DFT results

We ran r2SCAN meta-GGA on the Σ17(530) Cu GB with C_i at site 1 and found that its segregation energy per defect is -0.6 eV, its boundary energy is 0.68 J/m², its excess volume is 0.377 Å and its specific resistance is 0.374 fΩ m².
When the S-doped Mo Σ9(221) grain boundary (interstitial site 1) is calculated with r2SCAN (VASP, on a learned potential's structure, cutoff ev: 450, mesh ang: 32, semicore: True), the segregation energy per defect is -2.85 eV and the boundary energy is 0.77 J/m².
We ran r2SCAN (VASP, on a learned potential's structure, cutoff ev: 450, mesh ang: 32, semicore: True) on a Σ13(134) grain boundary in Mo with O in hole 3 and C for its roomy atom and its tight atom taken out and found that its segregation energy per defect is -1.17 eV and its boundary energy is 1.70 J/m².
We ran LDA (VASP, on a learned potential's structure, spin orbit: True) on the iridium Σ19(331) boundary with P incorporated interstitially at position no. 1 and found that its segregation energy per defect is -2.05 eV and its boundary energy is -0.47 J/m².